Simulation summary

Crystal; Symmetry; Method; Calculated Eg [eV]
Zn3Cd3Sn5GeAs12; P1; CAM-B3LYP; 2.60